When the B interstitial in baddeleyite-type hafnium dioxide (N↑ − N↓ equivalent to 0 μB at q = +1 and 1 μB at q = 0) is calculated with DFT-r2SCAN (remark: one charge is never the lowest (negative U); such energies were too low in their lab check), the E_abs for electron photoemission to the conduction band from q = 0 (vertical) is 1.78 eV.